Calculated properties

With r²SCAN+rVV10, we obtain for a sodium interstitial defect in zinc-blende cadmium(II) telluride (space group F-43m) a Bader charge of the Na atom in charge state +1 of 0.83 e.